Simulation summary

Q: What does DFT (r2SCAN) give for Ge₂HfO₈Sn (C2/m)?
A: The direction-averaged hole mass m_h (harmonic mean) is 1.542 mₑ.